Relaxed structures from a DFT study of N on O's site near the interface of amorphous HfO2 on amorphous InGaZn4O7

They can include metastable forms and reference structures, such as a clean host or a free molecule. Learned potentials proposed many of the starting structures, and made any amorphous part.

A periodic cell (Ga11Hf40In11NO156Zn44, net moment 1 μB), relaxed in HSE06:
263
Lattice="11 0 0 0 11 0 0 0 26.5684" pbc="T T T"
O 4.399 8.653 0.148
O 2.965 6.514 0.648
O 10.962 7.123 0.561
In 1.455 2.54 0.859
O 6.81 8.969 0.875
O 9.735 9.504 0.873
Zn 0.183 10.794 1.049
Zn 7.366 7.099 1.104
O 6.184 5.555 1.316
Zn 5.928 1.808 1.409
Zn 2.864 8.396 1.426
O 1.335 4.505 1.48
O 1.869 9.983 1.544
In 8.006 10.518 1.549
O 5.176 10.997 1.504
Zn 4.425 6.028 1.946
O 10.87 1.595 2.02
Zn 3.337 0.092 2.175
Zn 10.191 7.928 2.191
O 7.827 1.436 2.281
Zn 5.566 9.168 2.449
O 2.625 1.887 2.48
O 5.383 3.245 2.559
O 8.892 4.121 2.696
Zn 6.909 4.372 2.708
Ga 9.307 2.363 2.771
O 8.447 7.243 2.782
O 4.27 7.831 2.845
Zn 1.493 5.19 3.234
O 3.475 5.455 3.626
O 7.068 9.957 3.551
Zn 0.996 1.858 3.727
In 3.743 3.227 3.736
O 0.122 6.503 3.679
O 10.282 9.166 3.928
O 3.996 10.585 4.018
In 9.044 5.702 4.13
Zn 5.797 0.219 4.388
O 1.74 3.544 4.447
Zn 8.222 8.661 4.406
O 9.969 1.877 4.502
Ga 3.693 7.113 4.535
O 7.084 4.884 4.626
O 2.215 8.343 4.613
Zn 10.152 10.938 4.728
Ga 0.421 7.944 4.79
O 5.024 2.086 5.032
O 1.287 0.311 5.104
Ga 2.748 10.04 5.18
Zn 6.365 3.375 5.509
O 8.277 7.194 5.669
O 5.062 7.407 5.706
Zn 1.027 4.67 5.937
O 10.027 4.952 5.867
Zn 9.563 3.054 6.103
Zn 6.525 6.151 6.094
O 8.912 10.437 6.123
O 2.313 6.051 6.374
O 6.026 10.863 6.377
O 0.066 7.933 6.582
Ga 1.194 1.344 6.663
O 7.77 2.43 6.746
Zn 4.674 1.311 6.764
Zn 5.362 9.001 6.774
O 0.449 2.976 6.938
O 5.36 4.523 6.904
O 3.333 9.551 6.888
Ga 7.691 0.52 6.952
In 9.457 6.566 7.326
O 2.859 1.152 7.422
Zn 10.178 9.565 7.369
Zn 3.698 5.286 7.506
Zn 1.941 7.59 7.613
O 0.148 0.269 7.729
O 7.631 5.537 7.999
In 6.58 3.669 8.436
O 6.345 8.351 8.375
O 5.253 2.024 8.5
Ga 2.67 10.451 8.474
Zn 0.647 3.889 8.732
O 10.68 5.575 8.738
O 7.709 0.264 8.758
O 9.396 8.389 8.756
O 2.611 4.136 8.928
O 3.507 6.886 8.887
O 1.485 9.063 8.851
Zn 3.329 2.346 9.214
Ga 0.259 0.914 9.457
Zn 4.635 8.354 9.487
Zn 5.746 0.537 9.618
In 6.74 6.464 9.624
O 4.2 10.25 9.607
O 2.056 0.756 9.842
O 10.697 2.583 9.818
In 7.709 9.345 9.808
O 5.363 4.895 10.042
In 10.945 8.936 10.293
Zn 8.258 1.355 10.436
O 7.372 3.124 10.406
O 10.13 10.863 10.394
In 3.316 5.499 10.469
Ga 10.274 5.924 10.469
O 8.43 6.121 10.886
O 6.062 7.985 10.875
O 4.082 2.083 11.044
O 0.515 7.126 11.08
O 6.907 10.98 11.093
Zn 5.575 3.343 11.368
O 8.931 8.864 11.492
In 3.334 10.975 11.536
Zn 8.423 4.271 11.638
O 10.422 4.556 11.715
Zn 10.763 2.628 11.775
O 1.601 9.801 11.938
O 2.299 4.599 12.083
O 3.71 6.906 12.082
Zn 2.054 7.95 12.179
Zn 9.425 10.615 12.243
O 9.079 1.595 12.292
Zn 2.747 2.667 12.399
Zn 8.3 7.389 12.558
Ga 5.163 7.944 12.587
O 4.712 9.733 12.592
Zn 6.373 10.778 12.942
O 1.019 1.831 12.969
Zn 0.547 5.451 13.083
O 5.142 4.008 13.169
O 6.541 7.025 13.431
O 3.714 0.934 13.454
O 8.176 4.098 13.559
Zn 3.48 5.106 13.624
Zn 1.05 10.854 13.695
O 6.538 1.613 13.778
O 1.389 7.119 13.789
Ga 8.265 2.271 13.859
O 9.55 6.657 13.893
O 10.202 9.966 13.88
Zn 6.487 5.081 13.979
Zn 10.746 8.119 14.345
O 7.166 9.587 14.285
O 2.946 3.193 14.403
O 10.92 4.263 14.642
Zn 4.071 10.256 14.612
Hf 4.801 2.228 14.671
O 4.511 8.198 14.728
O 2.183 9.715 14.901
Hf 1.124 2.682 14.978
O 9.3 1.522 15.177
Hf 9.277 5.261 15.363
O 3.098 5.751 15.435
Hf 2.575 7.709 15.439
Hf 8.738 10.322 15.373
Hf 6.498 7.84 15.538
O 0.975 0.847 15.588
O 7.264 5.891 15.618
O 4.768 0.685 16.014
O 5.091 3.762 16.024
O 8.468 8.346 16.116
O 8.191 3.757 16.227
O 0.642 7.945 16.173
O 7.535 0.455 16.547
O 10.247 9.998 16.62
O 1.809 3.3 16.802
Hf 1.304 10.276 16.869
O 5.381 6.573 17.018
O 5.865 9.099 17.012
Hf 3.371 4.607 17.102
O 9.822 6.034 17.145
Hf 8.726 2.064 17.214
O 2.898 8.768 17.202
Hf 6.583 4.699 17.365
Hf 10.084 8.047 17.468
Hf 5.846 0.062 17.664
O 10.238 3.505 18.045
O 1.924 0.705 18.078
Hf 4.466 7.917 18.203
O 10.139 1.033 18.299
O 7.23 2.836 18.312
O 2.969 6.207 18.287
Hf 0.891 2.306 18.521
O 4.866 4.242 18.478
O 7.665 5.761 18.725
O 0.307 9.408 18.656
O 8.741 8.669 18.922
O 7.491 0.268 19.011
O 4.731 9.874 18.968
O 5.085 1.474 19.205
O 2.306 3.789 19.198
Hf 9.522 5.072 19.183
O 0.336 6.889 19.371
Hf 9.365 10.602 19.569
O 5.655 7.436 19.838
Hf 4.173 3.219 20.076
Hf 1.872 5.678 20.059
Hf 7.194 1.962 20.3
Hf 7.662 7.718 20.322
O 8.642 3.604 20.363
Hf 1.063 8.746 20.368
O 0.607 1.999 20.532
O 2.8 7.581 20.547
Hf 4.347 10.966 20.549
O 2.391 10.296 20.551
O 10.933 4.663 20.731
O 8.975 1.106 20.852
O 9 6.414 20.878
O 5.897 3.409 21.069
O 10.876 10.33 21.061
O 3.312 1.657 21.168
O 3.567 4.98 21.15
O 8.349 9.511 21.299
O 6.151 0.511 21.426
Hf 9.98 2.721 21.595
Hf 4.68 7.415 21.664
Hf 1.57 0.69 21.818
O 4.711 9.461 21.902
O 10.929 7.998 22.092
O 6.703 7.979 22.181
O 1.441 5.992 22.283
Hf 10.259 5.88 22.396
O 5.637 5.881 22.643
O 7.849 2.518 22.663
Hf 6.581 10.053 22.736
O 10.854 1.166 22.948
Hf 6.561 4.092 22.909
Hf 9.869 9.88 22.859
O 1.789 3.354 23.038
O 1.657 9.734 23
Hf 3.035 4.765 23.135
O 10.313 3.943 23.23
N 8.236 5.518 23.216
O 3.537 7.309 23.35
Hf 1.505 7.728 23.487
O 8.279 10.924 23.55
O 4.645 3.501 23.64
O 2.349 1.033 23.767
O 8.774 8.359 23.859
Hf 7.092 7.097 24.136
O 5.743 0.59 24.219
Hf 0.601 2.477 24.479
O 10.954 6.723 24.495
O 5.985 8.893 24.5
Hf 7.76 1.535 24.642
O 10.812 9.645 24.72
Hf 4.073 1.916 24.841
O 7.279 3.688 24.928
Zn 9.219 4.089 24.945
O 2.476 5.715 24.868
Hf 1.855 10.457 24.982
O 9.561 2.085 25.101
O 5.586 6.149 25.272
O 2.158 8.445 25.292
Hf 3.914 7.221 25.459
O 2.448 2.888 25.645
Hf 9.851 8.099 25.647
O 3.675 0.047 25.732
O 0.045 4.081 25.776
O 8.214 6.932 25.898
O 0.833 0.882 26.045
Hf 5.565 10.211 26.053
Zn 5.957 4.435 26.237
O 7.301 0.391 26.296
O 5.237 2.603 26.306
Hf 1.118 5.665 26.412

A periodic cell (Ga11Hf40In11NO156Zn44, charge -1), relaxed in HSE06:
263
Lattice="11 0 0 0 11 0 0 0 26.5684" pbc="T T T"
O 4.368 8.588 0.125
In 2.336 2.63 0.519
O 2.917 6.464 0.601
O 10.924 7.117 0.62
O 9.66 9.549 0.918
O 6.731 8.998 0.951
Zn 0.125 10.914 0.996
Zn 7.288 7.112 1.155
O 1.451 4.356 1.279
O 6.118 5.532 1.326
O 1.814 9.969 1.322
Zn 5.801 1.721 1.376
Zn 2.792 8.352 1.37
In 7.932 10.543 1.625
O 5.07 10.928 1.565
Zn 4.372 6.047 1.96
Zn 10.104 7.982 2.207
Zn 3.234 10.986 2.181
O 10.59 1.261 2.269
O 2.618 1.837 2.411
O 7.625 1.4 2.469
O 5.323 3.217 2.477
Zn 5.477 9.123 2.533
O 8.842 4.057 2.707
Zn 6.865 4.319 2.689
O 8.403 7.214 2.804
Ga 9.163 2.278 2.909
O 4.133 7.806 2.861
Zn 1.442 5.088 3.048
Zn 0.936 1.853 3.531
O 3.417 5.385 3.577
O 6.991 9.896 3.605
In 3.713 3.193 3.719
O 0.122 6.405 3.677
O 10.234 9.111 3.949
O 3.922 10.603 4.04
In 9.008 5.665 4.114
O 1.666 3.491 4.339
Zn 5.752 0.224 4.368
Zn 8.191 8.681 4.492
O 9.83 1.899 4.647
O 7.036 4.869 4.603
Ga 3.542 7.009 4.607
O 2.142 8.352 4.586
Zn 10.139 10.957 4.658
Ga 0.38 7.878 4.773
O 5 2.102 5.02
O 1.23 0.311 5.052
Ga 2.675 10.03 5.186
Zn 6.356 3.369 5.53
O 8.236 7.167 5.688
O 4.997 7.388 5.676
Zn 1.011 4.681 5.81
O 10.004 4.965 5.873
Zn 6.476 6.156 6.05
O 8.859 10.4 6.066
Zn 9.532 3.08 6.172
O 2.365 6.075 6.187
O 5.967 10.852 6.379
Ga 1.151 1.362 6.592
O 0.068 7.917 6.584
Zn 4.647 1.318 6.755
O 7.715 2.43 6.795
Zn 5.282 8.957 6.802
Ga 7.655 0.497 6.92
O 0.49 3.026 6.913
O 5.348 4.535 6.907
O 3.24 9.482 6.895
O 2.822 1.11 7.349
In 9.438 6.561 7.324
Zn 10.155 9.58 7.316
Zn 3.686 5.338 7.458
Zn 1.982 7.695 7.539
O 0.07 0.326 7.678
O 7.636 5.52 8.025
In 6.562 3.678 8.446
O 6.244 8.339 8.407
O 5.199 2.044 8.504
Ga 2.657 10.482 8.479
O 7.668 0.256 8.733
Zn 0.645 3.919 8.696
O 10.686 5.606 8.731
O 9.337 8.422 8.717
O 3.458 6.904 8.763
O 2.604 4.179 8.921
O 1.429 9.133 8.85
Zn 3.308 2.385 9.215
Ga 0.249 0.954 9.408
Zn 5.741 0.538 9.582
In 6.749 6.501 9.613
O 4.177 10.265 9.624
Zn 4.555 8.323 9.662
O 2.051 0.83 9.798
O 10.682 2.621 9.793
In 7.663 9.367 9.82
O 5.356 4.952 10.066
In 10.856 8.961 10.225
Zn 8.266 1.368 10.435
O 7.362 3.141 10.417
In 3.306 5.576 10.424
O 10.114 10.927 10.37
Ga 10.293 5.949 10.464
O 8.454 6.13 10.881
O 6.222 8.052 10.915
O 6.904 0.039 11.087
O 4.059 2.155 11.064
O 0.499 7.193 11.056
Zn 5.571 3.398 11.389
O 8.967 8.91 11.48
In 3.366 0.052 11.556
Zn 8.458 4.285 11.625
O 3.741 7.349 11.581
O 10.486 4.587 11.705
Zn 10.772 2.644 11.751
O 1.618 9.951 11.978
Zn 2.024 8.078 12.104
O 2.442 4.759 12.16
O 9.099 1.622 12.304
Zn 9.488 10.649 12.251
Zn 2.758 2.752 12.412
Zn 8.311 7.419 12.529
Ga 5.186 8.026 12.585
O 4.776 9.826 12.611
O 1.048 1.917 12.958
Zn 6.438 10.834 12.957
Zn 0.608 5.496 13.069
O 5.182 4.035 13.219
O 6.549 7.043 13.409
O 3.761 0.983 13.486
O 8.219 4.122 13.546
O 1.474 7.173 13.718
Zn 1.084 10.898 13.717
O 6.577 1.644 13.825
Zn 3.517 5.013 13.821
Ga 8.303 2.299 13.886
O 9.567 6.686 13.883
O 10.234 9.986 13.893
Zn 6.541 5.115 13.987
Zn 10.779 8.129 14.329
O 7.227 9.61 14.288
O 2.966 3.188 14.419
O 10.96 4.31 14.612
O 4.535 8.17 14.636
Zn 4.106 10.29 14.6
Hf 4.838 2.243 14.722
O 2.236 9.748 14.922
Hf 1.126 2.709 14.995
O 9.338 1.547 15.2
Hf 9.302 5.265 15.347
Hf 2.6 7.728 15.414
Hf 8.792 10.343 15.41
O 3.099 5.774 15.538
Hf 6.558 7.875 15.519
O 0.99 0.86 15.568
O 7.308 5.931 15.614
O 4.808 0.701 16.047
O 5.1 3.781 16.095
O 0.666 7.907 16.13
O 8.17 3.77 16.209
O 8.496 8.375 16.152
O 7.575 0.462 16.585
O 10.312 9.987 16.635
O 1.836 3.344 16.776
Hf 1.363 10.288 16.875
O 5.445 6.597 17.018
O 5.886 9.13 16.978
O 9.841 6.035 17.121
Hf 3.422 4.621 17.229
O 2.951 8.749 17.18
Hf 8.75 2.103 17.257
Hf 6.645 4.751 17.42
Hf 10.15 8.042 17.494
Hf 5.884 0.099 17.7
O 10.25 3.497 17.924
O 1.976 0.741 18.031
Hf 4.538 7.941 18.183
O 10.164 1.027 18.302
O 7.311 2.93 18.395
O 3.041 6.25 18.416
Hf 0.93 2.339 18.493
O 4.971 4.316 18.558
O 0.46 9.335 18.622
O 7.751 5.872 18.789
O 8.826 8.675 18.984
O 4.772 9.884 18.968
O 7.539 0.36 19.065
O 2.477 3.761 19.09
O 5.111 1.483 19.205
Hf 9.676 5.107 19.168
O 0.262 6.799 19.333
Hf 9.371 10.659 19.634
O 5.657 7.434 19.858
Hf 4.241 3.201 20.123
Hf 1.869 5.602 20.11
O 0.219 4.366 20.328
Hf 7.716 7.612 20.303
O 0.717 1.793 20.419
Hf 7.299 2.042 20.423
O 8.795 3.652 20.411
Hf 1.073 8.735 20.404
Hf 4.399 10.965 20.576
O 2.445 10.242 20.654
O 2.689 7.492 20.813
O 9.082 1.188 20.926
O 9.058 6.344 21.001
O 5.961 3.483 21.094
O 10.893 10.299 21.058
O 3.381 1.636 21.189
O 3.402 4.784 21.292
O 8.374 9.526 21.341
O 6.212 0.504 21.433
Hf 10.282 2.814 21.481
Hf 4.703 7.381 21.712
Hf 1.607 0.681 21.888
O 4.801 9.431 21.872
O 10.972 7.965 22.096
O 6.774 7.91 22.182
O 1.258 5.797 22.352
O 7.665 2.458 22.743
O 1.383 2.904 22.668
O 5.626 5.889 22.687
Hf 6.674 9.973 22.672
Hf 9.931 6.082 22.812
Hf 9.991 9.852 22.906
O 10.819 1.004 23.053
O 10.248 4.022 23.098
Hf 6.439 4.064 23.054
O 1.435 9.708 23.093
Hf 2.607 4.361 23.18
O 4.432 3.411 23.448
O 3.615 7.529 23.41
Hf 1.583 7.612 23.423
O 2.605 0.812 23.713
N 8.113 5.353 23.691
O 8.976 8.057 23.74
O 8.296 10.761 23.687
O 5.717 0.543 24.199
Hf 7.066 7.042 24.172
Hf 0.328 2.472 24.518
O 6.082 8.921 24.515
Hf 7.665 1.479 24.591
Hf 4.153 1.778 24.639
O 0.003 6.78 24.596
O 2.411 5.761 24.735
Zn 9.064 4.198 24.905
O 10.7 9.791 24.911
O 2.296 3.115 25.023
O 6.602 3.237 25.016
Hf 1.829 10.414 25.042
O 9.375 2.246 25.19
O 5.547 6.083 25.306
O 2.088 8.412 25.291
Hf 3.888 7.167 25.431
O 10.927 4.211 25.638
Hf 9.85 8.149 25.734
O 3.668 0.034 25.798
O 8.14 7.169 25.987
O 0.962 1.087 26.059
Hf 5.523 10.145 26.094
Zn 5.67 4.354 26.327
Hf 1.055 5.687 26.33
O 7.092 0.545 26.425
O 4.436 2.659 26.503

A periodic cell (Ga11Hf40In11O157Zn44), relaxed in r2SCAN:
263
Lattice="11 0 0 0 11 0 0 0 26.5684" pbc="T T T"
O 4.389 8.446 0.112
O 10.94 7.116 0.547
O 2.925 6.34 0.624
In 1.443 2.509 0.885
O 9.693 9.495 0.868
Zn 0.147 10.773 1.035
O 6.685 8.92 1.101
Zn 7.317 7.08 1.234
O 1.952 9.954 1.151
O 6.149 5.531 1.294
Zn 5.822 1.817 1.484
O 1.163 4.455 1.5
Zn 2.871 8.309 1.474
O 5.122 10.995 1.49
In 7.968 10.467 1.654
O 10.828 1.535 2.002
Zn 4.401 5.926 1.999
Zn 3.285 0.034 2.154
O 7.774 1.455 2.163
Zn 10.151 7.898 2.207
O 2.6 1.821 2.491
O 5.362 3.251 2.644
O 8.874 4.123 2.645
Ga 9.261 2.354 2.74
Zn 6.906 4.347 2.703
O 8.413 7.263 2.818
O 4.178 7.733 2.849
Zn 5.489 9.101 2.768
Zn 1.406 5.149 3.246
O 3.394 5.373 3.598
O 0.079 6.516 3.627
O 7.035 9.997 3.636
Zn 0.929 1.827 3.727
In 3.687 3.194 3.8
O 10.261 9.181 3.88
O 4.012 10.476 3.953
In 9.018 5.702 4.134
Zn 5.764 0.288 4.42
O 1.655 3.506 4.437
O 9.906 1.865 4.478
O 2.165 8.345 4.508
O 7.071 4.876 4.611
Ga 3.543 6.972 4.647
Zn 8.223 8.755 4.575
Zn 10.143 10.938 4.711
Ga 0.384 7.952 4.76
O 1.271 0.28 5.07
O 4.989 2.036 5.055
Ga 2.733 10 5.152
Zn 6.351 3.351 5.469
O 5.054 7.384 5.621
O 8.263 7.19 5.68
Zn 1.032 4.675 5.93
O 10.043 4.951 5.854
Zn 9.545 3.056 6.095
Zn 6.508 6.135 6.092
O 8.876 10.332 6.067
O 2.398 6.091 6.206
O 5.987 10.825 6.393
Ga 1.172 1.335 6.632
O 0.1 7.917 6.568
O 7.754 2.39 6.702
Zn 5.352 8.954 6.704
Zn 4.669 1.296 6.806
Ga 7.686 0.478 6.901
O 0.436 2.977 6.923
O 5.336 4.49 6.858
O 3.277 9.449 6.862
In 9.459 6.55 7.325
O 2.837 1.094 7.388
Zn 10.209 9.549 7.351
Zn 3.69 5.261 7.467
Zn 1.984 7.658 7.536
O 0.062 0.301 7.692
O 7.633 5.494 7.941
O 6.34 8.303 8.3
In 6.598 3.619 8.384
Ga 2.663 10.44 8.45
O 5.209 2.01 8.538
O 7.714 0.252 8.72
Zn 0.617 3.853 8.715
O 10.681 5.546 8.737
O 9.397 8.374 8.727
O 3.456 6.88 8.813
O 1.45 9.082 8.837
O 2.582 4.129 8.853
Zn 3.295 2.349 9.209
Ga 0.234 0.91 9.435
Zn 4.623 8.334 9.369
Zn 5.782 0.494 9.567
In 6.716 6.419 9.564
O 4.209 10.235 9.564
In 7.697 9.312 9.75
O 2.039 0.764 9.82
O 10.695 2.579 9.87
O 5.311 4.884 10.023
In 10.906 8.906 10.271
Zn 8.282 1.367 10.371
O 7.354 3.112 10.409
In 3.256 5.479 10.412
O 10.111 10.857 10.387
Ga 10.266 5.878 10.466
O 6.046 7.99 10.806
O 8.409 6.102 10.873
O 3.998 2.131 11.075
O 0.524 7.087 11.072
O 6.934 10.973 11.079
Zn 5.545 3.344 11.321
In 3.361 0.009 11.478
O 8.91 8.839 11.483
Zn 8.397 4.25 11.624
Zn 10.783 2.615 11.826
O 10.397 4.541 11.764
O 1.624 9.813 11.913
O 2.241 4.598 12.098
O 3.702 6.866 12.103
Zn 2.074 7.955 12.069
Zn 9.312 10.617 12.192
O 9.079 1.609 12.263
Zn 2.696 2.677 12.459
Zn 8.241 7.356 12.5
Ga 5.157 7.963 12.46
O 4.688 9.74 12.572
Zn 6.355 10.771 12.903
Zn 0.585 5.502 13.032
O 5.133 4.011 13.147
O 0.965 1.821 13.173
O 6.461 7.045 13.424
O 3.694 0.96 13.469
Zn 3.518 5.194 13.527
Zn 1.007 10.831 13.526
O 8.177 4.122 13.58
O 6.52 1.602 13.747
O 1.341 7.247 13.718
Ga 8.238 2.278 13.795
O 10.174 10.021 13.839
O 9.489 6.695 13.864
Zn 6.463 5.084 13.975
Zn 10.672 8.166 14.265
O 7.11 9.588 14.279
O 2.966 3.248 14.454
Hf 4.808 2.259 14.639
Zn 4.021 10.328 14.611
O 10.982 4.371 14.689
O 4.425 8.355 14.808
O 2.031 9.994 15.006
O 9.245 1.507 15.122
Hf 1.137 2.805 15.093
Hf 9.268 5.298 15.319
O 3.1 5.9 15.327
Hf 8.7 10.342 15.327
Hf 2.484 7.831 15.356
Hf 6.457 7.865 15.481
O 7.247 5.92 15.612
O 4.758 0.747 16.025
O 5.19 3.828 15.967
O 0.564 7.916 16.111
O 8.415 8.357 16.094
O 8.232 3.787 16.232
O 0.721 1.287 16.253
O 7.539 0.445 16.564
O 10.204 10.023 16.586
O 1.962 3.495 16.882
Hf 3.511 4.778 16.962
O 5.295 6.525 16.971
O 5.847 9.089 17.008
Hf 1.238 10.377 16.963
Hf 8.807 2.054 17.138
O 9.761 6.027 17.15
O 2.795 8.784 17.198
Hf 6.62 4.678 17.333
Hf 10.023 8.045 17.406
Hf 5.824 0.057 17.637
O 10.285 3.486 18
Hf 4.409 7.952 18.116
O 7.239 2.766 18.235
O 2.067 0.618 18.273
O 2.958 6.205 18.299
O 10.082 0.99 18.363
Hf 0.959 2.251 18.417
O 4.893 4.249 18.463
O 0.236 9.396 18.64
O 7.642 5.774 18.78
O 8.7 8.552 18.926
O 4.66 9.876 18.944
O 7.408 0.159 19.025
O 5.075 1.491 19.196
Hf 9.56 5.023 19.152
O 2.258 3.721 19.372
O 0.297 6.845 19.366
Hf 9.298 10.543 19.549
O 5.549 7.385 19.77
Hf 4.161 3.241 20.043
Hf 1.848 5.651 19.998
Hf 7.181 1.912 20.195
Hf 7.587 7.488 20.223
O 8.647 3.511 20.27
Hf 0.983 8.758 20.36
Hf 4.298 -0.001 20.515
O 0.571 1.913 20.476
O 2.717 7.621 20.517
O 2.348 10.286 20.634
O 10.931 4.62 20.685
O 8.893 1.018 20.854
O 8.959 6.291 20.948
O 5.88 3.298 21.136
O 10.785 10.288 21.055
O 3.326 1.68 21.196
O 3.655 5.073 21.192
O 8.212 9.325 21.268
O 6.133 0.44 21.407
Hf 4.492 7.511 21.528
Hf 9.964 2.661 21.555
Hf 1.563 0.745 21.84
O 4.665 9.44 21.855
O 10.918 8.002 22.094
O 1.392 5.995 22.189
O 6.514 7.657 22.174
Hf 10.305 5.842 22.359
Hf 6.692 9.859 22.515
O 8.054 2.469 22.719
O 10.801 1.084 22.946
O 1.636 3.21 22.863
Hf 9.925 9.887 22.916
O 7.233 5.349 23.021
Hf 6.392 3.419 23.1
Hf 2.805 4.692 23.075
O 1.635 9.715 23.062
O 10.243 3.939 23.158
O 3.618 7.11 23.296
Hf 1.512 7.698 23.479
O 8.208 10.86 23.471
O 4.431 3.729 23.744
O 8.502 5.685 23.671
O 2.311 1.036 23.839
O 8.784 8.379 23.846
O 5.848 1.573 23.989
Hf 7.103 7.174 24.238
O 10.919 6.755 24.449
O 6.111 9.038 24.434
Hf 0.555 2.419 24.492
Hf 7.848 1.386 24.732
O 2.294 5.7 24.778
O 10.812 9.697 24.78
Hf 4.034 2.009 24.928
Zn 9.177 4.058 24.958
O 7.323 3.534 25.095
Hf 1.929 10.419 25.065
O 9.629 1.994 25.165
O 5.596 6.117 25.163
O 2.224 8.377 25.242
O 3.882 0.01 25.548
Hf 3.834 7.01 25.468
O 2.332 3.008 25.611
O 10.961 4.091 25.701
Hf 9.848 8.134 25.677
O 8.138 7.131 26.012
O 0.893 0.875 26.067
O 7.255 0.194 26.223
Hf 5.551 9.997 26.248
Zn 5.995 4.404 26.266
Hf 1.035 5.602 26.431
O 5.025 2.699 26.474
